First-principles data

Formula & Space group & System & Theory & Remark & Result \\
\hline
Y3IrAl3SnGe & P-6 & -1.5% uniaxial strain along [11-20] & HISS & - & N(E) within ~0.2 eV of EF 0.196 states/eV per atom \\
NiSe2 & R-3m, no. 166 & - & rVV10 & doubtful & c lattice constant 16.37 angstrom \\